Compound	Space group	System	Theory	Result
LaYS3	P3m1	-0.5% uniaxial strain along [11-20]	MACE-MPA-0+D3(BJ) (machine-learned potential)	E(ε) − E(0) 0.043 meV/atom; uniaxial tensile stress (negative in compression) -0.114 GPa
NiAl7	I4/mmm, tetragonal	(001)-plane biaxial strain: +1.2%	PET-OMAD-S (machine-learned potential)	E(ε) − E(0) 2.295 meV/atom; mean in-plane stress σ_∥ (positive = tensile) 2.009 GPa